Simulation summary

Calculations on LuAlO3 perovskite (temp. 300 K) with r²SCAN yield a median phonon mean free path for heat conduction of 90 nm, a median vg (heat carriers) of 3.2 km s⁻¹ and a τ_median of heat-conducting phonons of 25 ps.

Calculations on Nb2Co2GaBi in I-42d, #122 (temp. 300 K) with r²SCAN yield a median phonon mean free path for heat conduction of 62 nm, a median vg (heat carriers) of 2.7 km s⁻¹ and a τ_median of heat-conducting phonons of 22 ps.

With r2SCAN+U, we obtain for Mg2MnNbO6 in P1 (at 300 K) a median phonon mean free path for heat conduction of 40 nm, a median vg (heat carriers) of 4.2 km s⁻¹ and a τ_median of heat-conducting phonons of 8.4 ps.

With r2SCAN+U, we obtain for LiInMo3O8 in P3m1, #156 (temp. 600 K) a median phonon mean free path for heat conduction of 31 nm, a median vg (heat carriers) of 3.7 km s⁻¹ and a τ_median of heat-conducting phonons of 7.3 ps.

Calculations on Li6Sr3Nb2O11 in Pmma, #51 (temp. 300 K) with r²SCAN yield a median phonon mean free path for heat conduction of 17 nm, a median vg (heat carriers) of 3.2 km s⁻¹ and a τ_median of heat-conducting phonons of 4.9 ps.

With r2SCAN+U, we obtain for ZnMnCr2O6 in R3, #146 (temp. 600 K) a median phonon mean free path for heat conduction of 36 nm, a median vg (heat carriers) of 4.1 km s⁻¹ and a τ_median of heat-conducting phonons of 6.9 ps.

Calculations on Na2Zn2Si2O7 in Ama2, #40 (temp. 600 K) with r²SCAN yield a median phonon mean free path for heat conduction of 11 nm, a median vg (heat carriers) of 3.0 km s⁻¹ and a τ_median of heat-conducting phonons of 3.6 ps.

Calculations on CuMg2InS4 in I-42m (at 600 K) with r²SCAN yield a median phonon mean free path for heat conduction of 47 nm, a median vg (heat carriers) of 2.7 km s⁻¹ and a τ_median of heat-conducting phonons of 17 ps.

Calculations on FeGeMoO6 in P42nm (at 600 K) with r2SCAN+U yield a median phonon mean free path for heat conduction of 20 nm, a median vg (heat carriers) of 4.1 km s⁻¹ and a τ_median of heat-conducting phonons of 4.0 ps.

With r2SCAN+U, we obtain for WMoO4 in Cmmm, #65 (temp. 600 K) a median phonon mean free path for heat conduction of 28 nm, a median vg (heat carriers) of 3.6 km s⁻¹ and a τ_median of heat-conducting phonons of 7.5 ps.

With r2SCAN+U, we obtain for SrV3O7 in Pnma, #62 (temp. 600 K) a median phonon mean free path for heat conduction of 3.0 nm, a median vg (heat carriers) of 2.4 km s⁻¹ and a τ_median of heat-conducting phonons of 1.4 ps.

Calculations on CaMgGe2O6 in C2/c, #15 (temp. 300 K) with r²SCAN yield a median phonon mean free path for heat conduction of 26 nm, a median vg (heat carriers) of 3.3 km s⁻¹ and a τ_median of heat-conducting phonons of 7.3 ps.

Calculations on LaGeBO5 in P31, #144 (temp. 600 K) with r²SCAN yield a median phonon mean free path for heat conduction of 11 nm, a median vg (heat carriers) of 3.2 km s⁻¹ and a τ_median of heat-conducting phonons of 3.4 ps.

With r2SCAN+U, we obtain for NiTeO4 in Imma (at 300 K) a median phonon mean free path for heat conduction of 55 nm, a median vg (heat carriers) of 3.2 km s⁻¹ and a τ_median of heat-conducting phonons of 18 ps.

Calculations on GdTaO4 in P2/c (at 300 K) with r²SCAN yield a median phonon mean free path for heat conduction of 32 nm, a median vg (heat carriers) of 2.7 km s⁻¹ and a τ_median of heat-conducting phonons of 11 ps.

With r²SCAN, we obtain for zinc-blende BeS in F-43m (at 600 K) a median phonon mean free path for heat conduction of 56 nm, a median vg (heat carriers) of 4.9 km s⁻¹ and a τ_median of heat-conducting phonons of 10 ps.